EV93 run on BaSrMgMoO6 (F-43m) finished: me* = 1.19 m₀
PBEsol run on KLiSn2Br6 (R3) finished: heat of formation = -1.23 eV atom⁻¹